Simulation summary

With r2SCAN, we obtain for an interfacial In dangling bond backed by two P and one O, with Cl added, in Al2O3 on In-terminated InP(001) (0.3 Å inside InP from interface 2, where its bottom cation-terminated (001) surface meets Al2O3) (remark: one site in one model; the defect moves or rebonds away from this site; the site was built around H, so may be tight; a lower structure may be missing; the passivant also bonds to other atoms; not checked against measurements) a passivation reaction energy (negative if exothermic) exchanging atoms with Cl2 molecules (Fermi level at mid-gap of InP) of -1.83 eV and a passivation reaction energy (negative if exothermic) from HCl, releasing 1/2 H2 (Fermi level at mid-gap of InP) of -0.86 eV.